Formula, Symmetry, Functional, Remark, Heat of formation [eV atom⁻¹], measured
tetragonal NaNbO3, No. 127, DFT (PBEsol), -, -2.57, "NaNbO3 (Pbcm): formation enthalpy -1315.9 kJ/mol, or -2.7277 eV/atom (298 K)"
FeOCl-type TiNI, -, DFT (LDA), doubtful: it includes the strain energy of another functional's geometry, -1.57, -
ZrMo2N3, No. 36, DFT (r2SCAN), -, -0.90, -
LiPd, P-6m2, PET-OMat-S (machine-learned potential), -, -0.44, -
CsKBi2O6, Fm-3m, DFT (PBEsol), -, -1.12, -
Au2TlGa3, No. 42, DFT (PBE), -, -0.09, -
Ru3IrO8, No. 10, DFT (r2SCAN), doubtful: it includes the strain energy of another functional's geometry, -1.13, -
HfW2MoN4, No. 6, DFT (r2SCAN), -, -0.71, -